Calculated properties

thermal ALD of ruthenium on Ru(0001) with Ru3(CO)12 as the precursor, followed by O2 and then CH3OH (doses: 10 Pa for 2 s then 100 Pa for 10 s then 100 Pa for 10 s, with 5 s purges) was studied in a mean-field microkinetic model on optB88-vdW//rev-vdW-DF2 (worse than guessing on published processes) (remark: this model missed its lab check; the model has no sink for the precursor's carbon, so any that stays limits growth), where its bottom of the ALD process temperature window, scan of 50–400 °C equals 50 °C.

Within a mean-field microkinetic model on rev-vdW-DF2 (worse than guessing on published processes), thermal ALD of Ni on an Ni(111) substrate with sequential Ni(CH2CHCH2)Cp and O2 exposures, Ni(CH2CHCH2)Cp first (doses: 10 Pa for 2 s then 100 Pa for 10 s, with 5 s purges) (remark: this model missed its lab check; the growth of metal is probably false, as such processes give oxides; may miss an oxide, with no Hubbard U; the model has no sink for the precursor's carbon, so any that stays limits growth; saturation is unsure, as dense layers rebuild the surface; rests on which adsorbates are assumed to crowd each other; the precursor may go on decomposing, so the real window may end far lower; the film may be impure) is found to have a bottom of the ALD process temperature window, scan of 50–400 °C of 250 °C.